[r2SCAN] A15 Cr3Si: maximum local magnetic moment = 1.01 μB, magnetisation μ_0M = 0.00 T, Fermi-level spin polarization magnitude = 0.00 %, min(E_non-FM) − E_FM = -8 meV per magnetic atom
[r2SCAN] Fe4CoAl2 (space group I4/mmm, no. 139): maximum local magnetic moment = 2.78 μB, magnetisation μ_0M = 1.33 T, Fermi-level spin polarization magnitude = 51 %, min(E_non-FM) − E_FM = 8 meV per magnetic atom
[r2SCAN] Mn4FeGe (space group Cmmm): maximum local magnetic moment = 3.42 μB, magnetisation μ_0M = 0.00 T, Fermi-level spin polarization magnitude = 0.00 %, min(E_non-FM) − E_FM = -164 meV per magnetic atom
[r2SCAN+U] K4Ni3O6 (space group P1, no. 1): maximum local magnetic moment = 0.79 μB, magnetisation μ_0M = 0.00 T, min(E_non-FM) − E_FM = -2 meV per magnetic atom